Computed values

We ran RPA+ on HSE06's orbitals on interstitial Pt diffusion in ordered zinc blende In<sub>0.5</sub>Ga<sub>0.5</sub>As (charge state +1, unpaired electrons: 1) (remark: The search reached its limit of time before it had tried every likely hop, so a lower path is likelier than usual; The program warned of gap_may_close and lost_moment) and found that its diffusion barrier (at least along [1 -1 0]) is 0.70 eV.
We ran RPA+ on HSE06's orbitals on O migration by the vacancy mechanism in MgO (rock-salt, charge +2) (remark: not checked against measurements) and found that its E<sub>mig</sub> for a single NN jump of 2.97 Å is 2.21 eV.
When interstitial Ag diffusion in monoclinic hafnium(IV) oxide (#14) (charge state +2, unpaired electrons: 1) is calculated with HSE06, the migration energy barrier E<sub>m</sub> parallel to the (1 0 0) plane is 2.85 eV.
We ran HSE06 on a learned potential's paths on O vacancy (Vac<sub>O</sub>) diffusion in cubic lanthanum aluminium oxide (ion charge: -2, path: the easiest) and found that its migration energy barrier is 0.56 eV.